DFT results

With r²SCAN+rVV10, we obtain for the reaction PCl3(g) → PCl2* + Cl* (dissociative adsorption) at the two atoms of one dimer (bare Ge and bare Ge) on H-terminated Ge(001)-(2×1) except at the reaction site (2.56 nm² cell) a P-Ge bond length of the newly formed bond in the product of 2.37 Å and a Cl-Ge bond length of the newly formed bond in the product of 2.19 Å.